Calculated properties

At the HSE06+D3(BJ) level, a 2D form of Ga2SeS in P2/m, monoclinic (1 layer) shows an electron affinity of 3.4 eV.

According to LDA, a (100)-oriented surface of Cu2TlCsCl4 in I222, orthorhombic (11.1 Å film) has an electron affinity of 2.8 eV.

At the r2SCAN+D4 level, a (11-20)-oriented surface of TlBaAs in P3m1, trigonal (9.2 Å film) shows an electron affinity of 2.6 eV.

At the LDA level, a 2D form of Pt3TeS2Se3 in Cm, monoclinic (1 layer) (remark: doubtful) shows an electron affinity of 4.3 eV.

At the GGA-PBEsol level, the (001) surface of SrAg2GeS4 in I222 (11.4 Å film) shows an electron affinity of 4.0 eV.

According to rev-vdW-DF2, a 2D form of At2Br in C2, monoclinic (1 layer) has an electron affinity of 4.9 eV.

According to r2SCAN+D3(BJ), a 2D form of ZrSHCl in R3m, rhombohedral (2 layers) (remark: doubtful) has an electron affinity of 5.8 eV.

According to MGGAC, the (0001) surface of La2O3 in R-3c (5.1 Å film) has an electron affinity of 0.5 eV. Measurements on La2O3 (P-3m1) find an electron affinity of 1.9 eV.

According to HSEsol, a (010)-oriented surface of Ti2Ga2O7 in P2_1/c, monoclinic (14.7 Å film) has an electron affinity of 3.6 eV.

According to rMGGAC, a 2D form of Zr2Se3Te has an electron affinity of 5.0 eV.

According to GGA-PBEsol, a (110)-oriented surface of CuGd3O6 in P-1, triclinic (8.8 Å film) (remark: doubtful: the cells may differ in a second way, such as a distortion that only some of them made, so their differences needn't come from the stated change) has an electron affinity of 5.0 eV.

According to TASK, a sheet of VPO5 in P4/nmm (1 layer) has an electron affinity of 5.7 eV.